{"compound": "surface-hydroxylated m-HfO2(-111) (2.3 OH_t and 2.3 OH_br per nm²)", "system": "W atom (in C12H30N4W; bonded to 4 N, and to 2 O of the surface) of reacted W(NtBu)2(NMe2)2 (turned into C12H31N4OW (with OH from the slab, on Hf and O)), coverage 0.57 per nm²", "method": "PBEsol ΔSCF on r2SCAN+rVV10 geometries", "remark": "its lab check passed, but had no case like this; its calibration, in a metal, may not carry over; other products may be lower; less sure for a transition metal in a compound", "core-level W 4f7/2 binding energy (from the vacuum level of the adsorbate-free surface, calibrated to one measured line) [eV]": 38.21}
{"compound": "rutile (TiO2)", "system": "Mo_Ti, net spin 0 μB at charge +2 and 1 μB at charge +1", "method": "DD-r2SCAN", "remark": "depends on the cell's size; from an extrapolated curve; such barriers missed their lab check, and real ones can be far lower", "classical capture barrier from the configuration-coordinate curves (electron capture at charge +2) [eV]": 0.01}
{"compound": "gaseous P(SiH3)", "system": "name: (silyl)phosphorus", "method": "binary-encounter-Bethe (BEB) theory on G0W0 levels//ωB97X-D3(BJ)", "remark": "not checked against measurements", "electron-impact ionization rate coefficient (Maxwellian electrons, kT = 2 eV) [m³/s]": 3.4e-16, "electron-impact ionization rate coefficient (Maxwellian electrons, kT = 3 eV) [m³/s]": 2.7e-15, "electron-impact ionization rate coefficient (Maxwellian electrons, kT = 5 eV) [m³/s]": 1.6e-14, "electron-impact ionization rate coefficient (Maxwellian electrons, kT = 10 eV) [m³/s]": 7.4e-14}
{"compound": "atomic Cl adlayer on Rh(100)", "system": "1.16 nm² cell", "method": "r2SCAN+rVV10//rev-vdW-DF2", "remark": "lies above a mixture of thinner and denser layers in rev-vdW-DF2", "mean formation energy per adsorbate (11.2 per nm², against Cl2(g)) [eV]": -1.78}
{"compound": "hydroxylated (101) face of α-cristobalite SiO2 with 4.9 OH nm⁻² present as single silanols", "system": "band of the Hf-O stretch of O bonded to Hf and Ta (one mode per cell) at the reacting site after the step Ta-O-H* + HfCl4 → Ta-O-HfCl3* + HCl (earlier: TaCl5 binds at O-H and loses Cl as HCl, then H2O replaces the grafted group's Cl with OH, releasing HCl (four times)), 1.6 nm² cell", "method": "DFT (PBEsol)", "remark": "such values missed their lab check in r2SCAN+rVV10; the product may have lower forms", "harmonic wavenumber [cm-1]": 616}
{"compound": "a-InGaO (In:Ga = 1:2)", "system": "In atom (bonded to 5 O; 3.30 Å from the defect) at interstitial H (charge +1; as a hydroxyl; nearest metals Ga at 2.3 Å, In at 2.7 Å, Ga at 3.1 Å, In at 3.3 Å and Ga at 3.3 Å)", "method": "HSE06 on r2SCAN geometries", "remark": "such values missed their lab check, which had only other elements; a learned potential made the glass", "quadrupole coupling C_Q of ¹¹⁵In [MHz]": 249}
{"compound": "surface reaction Ir(CH2CHCH2)(CO)3(ads) → Ir(CH2CHCH2)(CO)2(ads) + CO(ads) on Ir(111) at an initial CO coverage of 5.6 nm⁻²", "system": "1.61 nm² cell", "method": "harmonic transition-state theory on rev-vdW-DF2", "remark": "this method missed its lab check on clean surfaces' barriers; a bond is so stretched that an adsorbate may be little more than its pieces; a ligand is bound by another atom than usual; an adsorbed state may be short-lived; the barrier may be far too high, as the path may not begin at the reactant's lowest pose; may be too fast, as any rise to the separated fragments isn't counted", "log10 of the forward rate constant in s⁻¹ (200 °C)": 4.2, "log10 of the forward rate constant in s⁻¹ (300 °C)": 5.8, "log10 of the forward rate constant in s⁻¹ (400 °C)": 6.8}
{"compound": "α-Al2O3", "system": "W_Al, net spin 0 μB at charge +3 and 1 μB at charge +2", "method": "r2SCAN meta-GGA", "remark": "a lower state was found; this method missed its lab check", "transition level above valence band (+3/+2) [eV]": 1.69, "transition level below conduction band (+3/+2) [eV]": 5.46}
{"compound": "a-InGaO (In:Ga = 1:5)", "system": "O atom (neighbours Ga at 1.85 Å (which has 4 O), Ga at 1.89 Å (4 O), In at 2.13 Å (5 O); 2.38 Å from the defect) at an O vacancy (charge +2; the missing O was bonded to 1 In and 2 Ga; nearest metals Ga at 1.9 Å, In at 2.2 Å, Ga at 2.3 Å, Ga at 3.2 Å and Ga at 3.3 Å)", "method": "LAK on r2SCAN geometries", "remark": "such values missed their lab check; a learned potential made the glass", "quadrupole coupling C_Q of ¹⁷O [MHz]": 6.22, "field-gradient asymmetry η": 0.21}
{"compound": "the reaction CH3NC(CH2)NCH3* → CH3NCNCH3* + CH2* on Si-terminated CoSi2(111) precovered with 5.4 Cl per nm²", "system": "1.12 nm² cell", "method": "harmonic transition-state theory on RPBE//rev-vdW-DF2", "remark": "the surface itself rearranges; the layer rearranges into a lower form than its reference; the layer has a lower arrangement that the search missed; counts from the reactant's rearranged layer; the barrier may be too low, as DFT didn't follow the whole path", "log10 of the forward rate constant in s⁻¹ (200 °C)": 3.6, "log10 of the forward rate constant in s⁻¹ (300 °C)": 5.4, "log10 of the forward rate constant in s⁻¹ (400 °C)": 6.7, "log10 of the backward rate constant in s⁻¹ (300 °C, per site at unit coverages)": 2.1}
{"compound": "wurtzite AlN", "space_group": "P63mc", "system": "N_i, net spin 0 μB at charge +3 and 1 μB at charge +2", "method": "DD-r2SCAN", "remark": "the carrier changes its orbital on the way; such barriers missed their lab check, and real ones can be far lower", "classical capture barrier from the configuration-coordinate curves (hole capture at charge +2) [eV]": 0.24, "Marcus capture barrier (hole capture at charge +2) [eV]": 0.17}
{"compound": "Cu", "space_group": "Fm-3m", "system": "ordered Ni-for-Cu substitution (1 per 16 Cu sites), neutral Cu15Ni cell of symmetry Im-3m, in tension along [110], other stresses relaxed", "method": "r2SCAN meta-GGA", "transverse strain (along [001], at 1% tensile strain) [%]": -0.8, "transverse strain (along [001], at 2.5% tensile strain) [%]": -2.1, "transverse strain (along [001], at 5% tensile strain) [%]": -4.3, "transverse strain (along [001], at 6.2% tensile strain) [%]": -5.6, "transverse strain (along [001], at 7.5% tensile strain) [%]": -6.9, "transverse strain (along [001], at 8.8% tensile strain) [%]": -8.3}
{"compound": "reconstructed hydroxylated (0001) surface of hexagonal La2O3, carrying OH groups, following adsorption of 6.7 HF per nm²", "system": "removal of one surface atom as LaF3(g), 1.20 nm² cell", "method": "RPBE//r2SCAN+rVV10", "remark": "not checked against measurements; a rebuilt layer, which a real surface needn't reach; an upper bound", "removal energy (at the easiest site found, with any ligands taken from the surface) [eV]": 2.43}
{"compound": "monoclinic ZrO2", "space_group": "P21/c", "system": "Mn on Zr's site, charge +1, spin 2, about C1 symmetry, nucleus: O with 1 Mn at 1.87 Å and 2 Zr at 2.10 Å, 1.87 Å from the atom with the most spin", "method": "HSE06 hybrid DFT", "isotropic ¹⁷O hyperfine coupling a [MHz]": -0.11, "axial ¹⁷O hyperfine coupling b (A∥ = a + 2b) [MHz]": 4.08, "quadrupole coupling eQVzz/h of ¹⁷O [MHz]": -4.55, "field-gradient asymmetry η": 0.23, "net spin on the atom (in its Voronoi cell) [electrons]": -0.009, "net p spin on the atom (in its PAW sphere) [electrons]": -0.017}
{"compound": "W(001)/o-Hf0.5Zr0.5O2/W(001) capacitor", "system": "O atom (bonded to 1 Hf at 2.06 Å, 2 Zr at 2.20 to 2.21 Å and 1 La at 2.59 Å; bonded to the added La; 3.7 Å into the orthorhombic Hf0.5Zr0.5O2 from the electrode's outer plane that the polarization points towards) at La on Hf's site (2.4 Å into the orthorhombic Hf0.5Zr0.5O2 from the electrode's outer plane that the polarization points towards) in a stack", "method": "PBEsol ΔSCF on r2SCAN geometries", "remark": "atoms' shifts narrowly missed their lab check; one small model of the interface; the oxide's binding energies are probably too high", "core-level O 1s binding energy (from the Fermi level, calibrated to one measured line) [eV]": 531.11}
{"compound": "O interstitial near the amorphous HfO2/amorphous In3GaZn2O8 interface", "system": "0.5 Å into the amorphous In3GaZn2O8 from interface 2, bonded to 1 Hf + 1 O + 2 Zn at charge 0, bonded to 2 Hf + 1 Zn at charge -2", "method": "HISS", "remark": "one site in one model; a metastable level in HSE06; the glass itself may hold the carrier; includes a wider rearrangement of the stack; the defect moves or rebonds away from this site; the same calculation in HSE06 missed its lab check", "transition level above valence band of amorphous In3GaZn2O8 (0/-1) [eV]": 2.74}
{"compound": "gas-phase reaction MoO2(acac)2 + Si(NH2)3 → MoO(acac)2 + Si(O)(NH2)3", "system": "second reactant: a molecular model of a K centre, which is a threefold Si with an unpaired electron; surface modeled: silicon nitride; acac: acetylacetonate", "method": "ωB97X-D3(BJ)", "Hirshfeld charge on the Mo in the first product [e]": 0.67, "Si-O distance (new bond in the second product) [Å]": 1.67, "Si-O Mayer bond order (new bond in the second product)": 1.16, "Hirshfeld charge on the Si in the second product [e]": 0.47}
{"compound": "adsorbed Si2H6 on tetragonal MoSi2(112) (Si termination, 16.9 F/nm² preadsorbed)", "system": "1.24 nm² cell", "method": "rev-vdW-DF2", "remark": "the surface itself rearranges; the layer has a lower arrangement that the search missed; may include a further rebuilding of the surface", "net Bader charge on the adsorbate [e]": 0.04, "work function change on adsorption [eV]": -0.12, "highest harmonic wavenumber of the adsorbate [cm-1]": 2172}
{"compound": "gas-phase reaction Al(iPr-amd)Cl2 → AlHCl2 + CH3CH(CH3)NC(CH3)NC(CH3)CH3", "system": "iPr-amd: N,N'-diisopropylacetamidinate", "method": "PBE0-D3(BJ)", "remark": "the same calculation in ωB97M-V missed its lab check on main-group barriers; the saddle lies below the separated products; a bond opens before this saddle, over an unknown barrier", "activation entropy at 298 K and 1 bar (one step) [J/(mol K)]": -14}
{"compound": "first transition state in the aqueous cleavage of the Si-O bond of SiH(CH3)2-OSiH3 (a cluster model of a silylated oxide or low-k film) by HF", "system": "3 further explicit waters, etchant at 1 mol/L, associative path; at this point: Si-F forms and 2 H transfers", "method": "ωB97M-V/SMD//B3LYP-D4", "Si-O Wiberg bond order (bond to the leaving group)": 0.50, "intrinsic atomic orbital charge on the central Si [e]": 1.38, "intrinsic atomic orbital charge on the leaving O [e]": -1.02, "Si-F Wiberg bond order (forming bond)": 0.29}
{"compound": "bare Si0.5Ge0.5(100), with buckled dimers (p(2×2))", "system": "Al atom (in CH3AlCl; bonded to C and Cl, and to Ge of the surface) of reacted AlMe2Cl (split into CH3AlCl (on Ge and Si) and CH3 (on Si)), coverage 0.82 per nm²", "method": "r2SCAN on r2SCAN+rVV10 geometries", "remark": "one random arrangement of the alloy; other products may be lower", "Bader charge of Al (ground state) [e]": 2.04, "Bader charge of Al (with the core hole, counting its charge) [e]": 1.33, "adsorbate's gain of Bader electrons with the core hole (which overstates the charge transfer)": 1.27}
{"compound": "amorphous Ga2O3", "system": "Ga atom (bonded to 4 O at 1.82 to 1.91 Å), defect-free, quenched sample 8", "method": "r2SCAN with semicore states", "remark": "such values missed their lab check; a learned potential made the glass", "quadrupole coupling C_Q of ⁷¹Ga [MHz]": 27.4}
{"compound": "reaction Al(CH3)3* → Al(CH3)2* + CH3* on the Al/Ir termination of IrAl(110) precovered by CH3 at 7.8 per nm²", "system": "1.02 nm² cell", "method": "optB88-vdW//rev-vdW-DF2", "remark": "the same calculation in rev-vdW-DF2 missed its lab check on clean surfaces' barriers; an adsorbed state may be short-lived; the surface itself rearranges; the layer rearranges into a higher form than its reference, and a lower one may exist; getting through the layer probably has a higher barrier; no saddle was found on the path", "energy of the proposed path's top above the adsorbed reactant [eV]": 1.87, "energy of the proposed path's top above the separately adsorbed products [eV]": 0.41}
{"compound": "clean Au(100) surface after uptake of 5.9 F atoms/nm²", "system": "reaction HF(g) → F(surface) + 1/2 H2(g), 1.34 nm² cell", "method": "r2SCAN+rVV10", "remark": "this method missed its lab check", "mean reaction energy (from zero up to this coverage) [eV]": 0.69}
{"compound": "bare 4H-SiC(11-20)", "system": "surface Si atom (bonded to 3 C, and to In of the adsorbate; level with the adsorbate-free surface's top heavy atom) beside reacted InMe3 (split into CH3In (on C and Si), CH3 (on Si) and CH3 (on C)), coverage 0.93 per nm²", "method": "HSE06 ΔSCF on r2SCAN+rVV10 geometries", "remark": "its lab check passed, but had no case like this; other products may be lower", "core-level Si 2p3/2 binding energy (from the vacuum level of the adsorbate-free surface, calibrated to one measured line) [eV]": 104.87, "core-level Si 2p3/2 binding-energy shift (relative to the substrate's own line) [eV]": -0.70}
{"compound": "β-Si3N4(0001) with 6.0 NH2 and 6.0 NH per nm²", "system": "reaction N-H* + Al(OMe)3 → N-Al(OMe)2* + MeOH (first ligand exchange), 1.50 nm² cell", "method": "r2SCAN+rVV10", "change in the cell's outward dipole (after the step, with any gaseous product gone, from the surface before the step) [e Å]": -0.21}
{"compound": "zinc blende AlN with Sr on 12.5% of the cation sites and Sn on 12.5% of the cation sites", "system": "stress-free, one quasi-random Al36Sr6Sn6N48 cell", "method": "r2SCAN+rVV10", "remark": "not checked against measurements", "energy relative to the wurtzite phase [meV per formula unit]": 41.1}
{"compound": "SiH3Cl* dissociation to SiH2Cl* + H* over Si-precovered, Si-terminated Mo3Si(110) (8.9 adatoms/nm²)", "system": "1.35 nm² cell", "method": "r2SCAN+rVV10//rev-vdW-DF2", "remark": "the same calculation in rev-vdW-DF2 missed its lab check on clean surfaces' barriers; it binds differently on the clean surface", "energy of the transition state less that on the clean surface, both relative to the gas [eV]": 1.48}
{"compound": "the reaction AlH3(N(CH3)3)* → AlH3* + N(CH3)3* on Al/Sc-terminated Al3Sc(111) precovered with 2.5 Me-amd per nm²", "system": "2.03 nm² cell, Me-amd: N,N'-dimethylacetamidinate", "method": "RPBE//rev-vdW-DF2", "remark": "the layer rearranges into a higher form than its reference, and a lower one may exist; only an estimate, as no saddle converged; the clean surface's cell may differ in width", "energy of the transition state less that on the clean surface, both relative to the gas [eV]": 0.54}
{"compound": "MoO2(acac)2 adsorbed on Mo(110) precovered with 5.7 CH3 per nm²", "system": "1.75 nm² cell, acac: acetylacetonate", "method": "r2SCAN+rVV10//rev-vdW-DF2", "remark": "the same calculation in rev-vdW-DF2 missed its lab check on clean surfaces", "adsorption energy (negative if bound) [eV]": -4.33}
{"compound": "the aqueous reaction HOOCCOOH + Ge(OH)3(OGe(OH)3) → Ge(OH)3(OC(O)(C(O)(OH))) + Ge(OH)4", "system": "undissociated molecules at 1 mol/L in pure water, no explicit solvent", "method": "ωB97M-V/C-PCM//B3LYP-D4", "remark": "checked against only a few measurements", "Gibbs energy of reaction at 25 °C [kJ/mol]": 4.4}
{"compound": "monoclinic ZrO2, space group P21/c, with Sn substituted on 6.25% of the cation sublattice", "system": "clamped to the polar phase's (001) plane at -2% biaxial strain, in its own lowest orientation, one quasi-random Zr30Sn2O64 cell", "method": "DFT (PBEsol)", "remark": "not checked against measurements", "shortest edge of the pseudocubic cell [Å]": 4.947, "middle edge of the pseudocubic cell [Å]": 5.158, "longest edge of the pseudocubic cell [Å]": 5.374}